First-principles data

Formula	Case	Method	Remark	Result
Rh (fcc) sigma-3 (112)[1-10] symmetric tilt grain boundary containing H	Rh-site substitution, d = 0.1 Å from the GB plane, GB area per solute 0.71 nm²	r2SCAN	this method missed its lab check; the solute relaxes over 1 Å off that site	solute segregation energy, referenced to an interstitial site in bulk Rh (negative values favour segregation) 1.09 eV
interfacial B in the Rh(111)/Ti-TiN(111) coincidence interface (Ti-terminated TiN)	interfacial solute density of one atom per 1.00 nm², 16:13 surface cells in coincidence at 13.9°, TiN side strained by -0.4% and -0.4%	PBEsol	not checked against measurements; an idealized interface, with no sites tried inside the TiN	solute trapping energy at the most stable trap site relative to an interstitial site in bulk Rh, negative if trapped -0.32 eV